crystal & space group & theory & remark & magnetic moment [μB/atom] \\
\hline
Rb$_{2}$RuO$_{4}$ (rubidium ruthenate(VI)) & Pnma, no. 62 & r²SCAN & - & 0.00 \\
Ag$_{3}$BaF$_{6}$ & Cmmm, no. 65 & r²SCAN & the magnetic order is undecided & 0.10 \\
Zn$_{2}$GeS$_{4}$ & I$\bar{4}$2m, no. 121 & HSE06+D3 & - & 0.00 \\
AlTcGe & I4/mmm, no. 139 & r²SCAN & - & 0.00 \\
ZnLi$_{2}$F$_{4}$ & P4$_{1}$22, no. 91 & r²SCAN & - & 0.00 \\
Al$_{5}$Fe & I4/mcm, no. 140 & r²SCAN & - & 0.00 \\
1T-hafnium(IV) sulfide & - & vdW-DF3-opt2 & - & 0.00 \\
Ni$_{7}$Na$_{2}$O$_{14}$ & P$\bar{1}$, no. 2 & r²SCANh & - & 0.00 \\